Within rVV10, WReS3Te (P21/m) is found to have a formation energy from the elements of -0.4 eV/atom.

chalcopyrite CGSe (#122) was studied in PBEsol, where its formation energy from the elements equals -0.5 eV/atom. As measured, it has a formation enthalpy of -316.6 kJ/mol, or -0.8203 eV/atom.